Simulation summary

According to DFT-r2SCAN, a (10-10)-oriented surface of Ni₆ZnGa₈ (R-3) (spin polarization neglected) has an electron work function of 4.8 eV.
At the DFT-r2SCAN level, a (001)-oriented surface of Ba₂InBi₃ (Pnma) shows an electron work function of 3.1 eV.
According to DFT-PBEsol, the (10-10) surface of Ti2InN (P63/mmc) has an electron work function of 3.9 eV.
According to DFT-r2SCAN, a (103)-oriented surface of Ni₄Ge₃Si (P2₁/m) (spin polarization neglected) has an electron work function of 4.8 eV.
At the DFT-r2SCAN level, a (100)-oriented surface of Y₂Ni₂In (P4/mbm) (spin polarization neglected) shows an electron work function of 3.0 eV.
At the DFT-r2SCAN level, a (010)-oriented surface of V₂₀RuSi₄C₇ (Cmm2) shows an electron work function of 4.6 eV.
According to DFT-r2SCAN, a (001)-oriented surface of MnIr₅ (P2/m) has an electron work function of 5.3 eV.
According to DFT-r2SCAN, a (210)-oriented surface of Co₂Si (Pnma) has an electron work function of 4.8 eV.